Calculated properties

| compound | space group | case | theory | theoretical band gap [eV] |
|---|---|---|---|---|
| ordered SnS1.75Se0.25 | Cm, #8 | two-dimensional crystal, 1 monolayer | HSE06@PBE | 1.9 |